Calculated properties

HSEsol predicts that Sc2Rh4ZnGe [R-3m] has a D(E) averaged from about 0.2 eV below to about 0.2 eV above E_F of 0.101 states/eV per atom.
PET-OMat-S (machine-learned potential) gives AlGaCo2Mn2Ti2 [P-4m2] (remark: without LO-TO splitting) a highest optical phonon frequency at Γ of 351 1/cm.